First-principles data

We ran TASK on r2SCAN geometries on Zn2SnO4 (P4122) with Hf on 12.5% of the Sn sites (1.5×10²¹ cm⁻³) (periodic array of neutral dopants, at the undoped r2SCAN lattice, no spin-orbit coupling) (remark: not checked against measurements) and found that its doping-induced valence band edge shift (aligned at the host cores) is -0.013 eV, its unfolded weight at the valence band edge Ev is 99 %, its Hf character of the VBM is 0.1 %, its shift of the conduction band minimum on doping, referenced to the host atomic cores is 0.158 eV, its unfolded spectral weight of the conduction band minimum is 96 % and its CBM weight on Hf is 0.9 %.
We ran r2SCAN on Al-substituted CdTe (F-43m, 6.25% Al occupancy on the Cd site, 9.0×10²⁰ cm⁻³) (ordered neutral dopants, r2SCAN+rVV10 lattice parameters of the pristine host, spin-orbit coupling neglected) (remark: not checked against measurements) and found that its doping-induced valence band edge shift (aligned at the host cores) is -0.115 eV, its unfolded weight at the valence band edge Ev is 94 %, its Al character of the VBM is 0.2 %, its shift of the conduction band minimum on doping, referenced to the host atomic cores is -0.136 eV, its unfolded spectral weight of the conduction band minimum is 98 % and its CBM weight on Al is 3.6 %.
We ran r2SCAN on Cd-substituted AlP (F-43m, 3.12% Cd occupancy on the Al site, 7.6×10²⁰ cm⁻³) (neutral dopants arranged periodically, fixed undoped r2SCAN cell, without spin-orbit interaction) (remark: not checked against measurements) and found that its doping-induced valence band edge shift (aligned at the host cores) is 0.164 eV, its unfolded weight at the valence band edge Ev is 76 %, its Cd character of the VBM is 6.3 %, its shift of the conduction band minimum on doping, referenced to the host atomic cores is 0.061 eV, its unfolded spectral weight of the conduction band minimum is 98 % and its CBM weight on Cd is 1.5 %.
We ran HSE06 on r2SCAN geometries on F-43m AlP with [Sn_Al] = 1.5×10²¹ cm⁻³ (6.25% of Al sites) (neutral dopants arranged periodically, fixed undoped r2SCAN cell, without spin-orbit interaction) (remark: not checked against measurements) and found that its doping-induced valence band edge shift (aligned at the host cores) is -0.080 eV, its unfolded weight at the valence band edge Ev is 98 %, its Sn character of the VBM is 1.7 %, its shift of the conduction band minimum on doping, referenced to the host atomic cores is -0.150 eV, its unfolded spectral weight of the conduction band minimum is 99 % and its CBM weight on Sn is 7.9 %.
When AlAs (F-43m) with Se on 6.25% of the As sites (1.4×10²¹ cm⁻³) (periodic array of neutral dopants, at the undoped r2SCAN lattice, no spin-orbit coupling) is calculated with r2SCAN (remark: not checked against measurements), the doping-induced valence band edge shift (aligned at the host cores) is -0.111 eV, the unfolded weight at the valence band edge Ev is 96 %, the Se character of the VBM is 2.4 %, the shift of the conduction band minimum on doping, referenced to the host atomic cores is -0.064 eV, the unfolded spectral weight of the conduction band minimum is 99 % and the CBM weight on Se is 4.1 %.
We ran HSE06 on r2SCAN geometries on Sn-doped cubic BN (F-43m) with 1.56% of the B sites substituted (1.3×10²¹ cm⁻³) (neutral dopants arranged periodically, fixed undoped r2SCAN cell, without spin-orbit interaction) (remark: not checked against measurements) and found that its doping-induced valence band edge shift (aligned at the host cores) is -0.023 eV, its unfolded weight at the valence band edge Ev is 97 %, its Sn character of the VBM is 1.0 %, its shift of the conduction band minimum on doping, referenced to the host atomic cores is -0.167 eV, its unfolded spectral weight of the conduction band minimum is 98 % and its CBM weight on Sn is 7.9 %.
We ran TASK on r2SCAN geometries on O-substituted 4H-SiC (P63mc, dopant concentration 7.6×10²⁰ cm⁻³, 1.56% of C positions) (periodic neutral impurity centers of C1h symmetry, pseudo-cubic site with a first shell of 4 Si, pristine r2SCAN lattice vectors, non-SOC calculation) (remark: not checked against measurements; another form is close in energy, and other methods may prefer it) and found that its doping-induced valence band edge shift (aligned at the host cores) is -0.045 eV, its unfolded weight at the valence band edge Ev is 94 %, its O character of the VBM is 0.6 %, its shift of the conduction band minimum on doping, referenced to the host atomic cores is 0.030 eV, its unfolded spectral weight of the conduction band minimum is 80 % and its CBM weight on O is 0.2 %.
We ran TASK on r2SCAN geometries on Se-substituted GaP (F-43m, 1.56% Se occupancy on the P site, 3.9×10²⁰ cm⁻³) (neutral dopants arranged periodically, fixed undoped r2SCAN cell, without spin-orbit interaction) (remark: not checked against measurements) and found that its doping-induced valence band edge shift (aligned at the host cores) is -0.028 eV, its unfolded weight at the valence band edge Ev is 99 %, its Se character of the VBM is 0.7 %, its shift of the conduction band minimum on doping, referenced to the host atomic cores is -0.045 eV, its unfolded spectral weight of the conduction band minimum is 94 % and its CBM weight on Se is 1.9 %.
We ran TASK on r2SCAN geometries on α-Ga2O3 (R-3c) with Al on 1.56% of the Ga sites (6.5×10²⁰ cm⁻³) (periodic array of neutral dopants, at the undoped r2SCAN lattice, no spin-orbit coupling) (remark: not checked against measurements) and found that its doping-induced valence band edge shift (aligned at the host cores) is 0.005 eV, its unfolded weight at the valence band edge Ev is 99 %, its Al character of the VBM is 0.0 %, its shift of the conduction band minimum on doping, referenced to the host atomic cores is 0.021 eV, its unfolded spectral weight of the conduction band minimum is 100 % and its CBM weight on Al is 0.2 %.
We ran TASK on r2SCAN geometries on I-substituted CdTe (F-43m, 6.25% I occupancy on the Te site, 9.0×10²⁰ cm⁻³) (ordered neutral dopants, r2SCAN+rVV10 lattice parameters of the pristine host, spin-orbit coupling neglected) (remark: not checked against measurements) and found that its doping-induced valence band edge shift (aligned at the host cores) is -0.100 eV, its unfolded weight at the valence band edge Ev is 95 %, its I character of the VBM is 1.4 %, its shift of the conduction band minimum on doping, referenced to the host atomic cores is -0.113 eV, its unfolded spectral weight of the conduction band minimum is 99 % and its CBM weight on I is 1.6 %.
When Si₃Ge (P-4m2) doped with vanadium to 7.5×10²⁰ cm⁻³ (2.08% of the silicon sites) (chemically ordered alloy, supercell of neutral dopants, mm2 dopant site with 2 Si and 2 Ge nearest neighbors, lattice constants from undoped r2SCAN, SOC not included) is calculated with r2SCAN (remark: not checked against measurements; another form is close in energy, and other methods may prefer it), the doping-induced valence band edge shift (aligned at the host cores) is -0.173 eV, the unfolded weight at the valence band edge Ev is 78 %, the V character of the VBM is 14 %, the valence band edge spin splitting (minority minus majority) is 0.129 eV, the shift of the conduction band minimum on doping, referenced to the host atomic cores is 0.079 eV and the unfolded spectral weight of the conduction band minimum is 88 %.
When Se-substituted AlP (F-43m, 3.12% Se occupancy on the P site, 7.6×10²⁰ cm⁻³) (neutral dopants arranged periodically, fixed undoped r2SCAN cell, without spin-orbit interaction) is calculated with TASK on r2SCAN geometries (remark: not checked against measurements), the doping-induced valence band edge shift (aligned at the host cores) is -0.061 eV, the unfolded weight at the valence band edge Ev is 99 %, the Se character of the VBM is 1.2 %, the shift of the conduction band minimum on doping, referenced to the host atomic cores is -0.078 eV, the unfolded spectral weight of the conduction band minimum is 99 % and the CBM weight on Se is 1.9 %.
When rutile GeO₂ (P42/mnm) doped with Ta on 2.08% of the Ge sites (7.5×10²⁰ cm⁻³) (neutral dopants arranged periodically, fixed undoped r2SCAN cell, without spin-orbit interaction) is calculated with LAK on r2SCAN geometries (remark: not checked against measurements; dopant states pin the Fermi level, so the carrier count is an estimate), the doping-induced valence band edge shift (aligned at the host cores) is -0.012 eV, the unfolded weight at the valence band edge Ev is 100 %, the Ta character of the VBM is 0.0 %, the valence band edge spin splitting (minority minus majority) is 0.000 eV, the shift of the conduction band minimum on doping, referenced to the host atomic cores is 0.086 eV and the unfolded spectral weight of the conduction band minimum is 86 %.
We ran HSE06 on r2SCAN geometries on BAs (F-43m) with Si on 3.12% of the As sites (1.1×10²¹ cm⁻³) (periodic array of neutral dopants, at the undoped r2SCAN lattice, no spin-orbit coupling) (remark: not checked against measurements) and found that its doping-induced valence band edge shift (aligned at the host cores) is 0.150 eV, its unfolded weight at the valence band edge Ev is 98 %, its Si character of the VBM is 2.5 %, its shift of the conduction band minimum on doping, referenced to the host atomic cores is 0.067 eV, its unfolded spectral weight of the conduction band minimum is 99 % and its CBM weight on Si is 1.0 %.
We ran HSE06 on r2SCAN geometries on Zn-substituted GaP (F-43m, 3.12% Zn occupancy on the Ga site, 7.7×10²⁰ cm⁻³) (neutral dopants arranged periodically, fixed undoped r2SCAN cell, without spin-orbit interaction) (remark: not checked against measurements) and found that its doping-induced valence band edge shift (aligned at the host cores) is 0.112 eV, its unfolded weight at the valence band edge Ev is 98 %, its Zn character of the VBM is 1.9 %, its shift of the conduction band minimum on doping, referenced to the host atomic cores is 0.063 eV, its unfolded spectral weight of the conduction band minimum is 99 % and its CBM weight on Zn is 0.8 %.
We ran TASK on r2SCAN geometries on R3m InGaZnO₄ with 11.1% of the Ga atoms replaced by Sc (1.4×10²¹ cm⁻³) (Ga and Zn on separate crystal planes, periodically arranged neutral dopants, cell fixed to the undoped r2SCAN one, spin-orbit interaction omitted) (remark: not checked against measurements) and found that its doping-induced valence band edge shift (aligned at the host cores) is 0.006 eV, its unfolded weight at the valence band edge Ev is 99 %, its Sc character of the VBM is 0.2 %, its shift of the conduction band minimum on doping, referenced to the host atomic cores is 0.139 eV, its unfolded spectral weight of the conduction band minimum is 96 % and its CBM weight on Sc is 0.7 %.